Computed values

When Cl-exchanged Ge(100)-(2×1):H (one H per dimer atom) with 6.3 H per nm² converted to Cl (surface unit cell of 1.28 nm²) is calculated with r2SCAN+rVV10 (remark: from a provisional projection), the mean ICOHP of the intact Ge–Ge back bonds before modification, for surface Ge bonded to 1 Cl of the added atoms is -5.08 eV and the average back-bond ICOHP to Ge after surface modification (unbroken bonds, surface Ge with 1 added Cl) is -4.99 eV.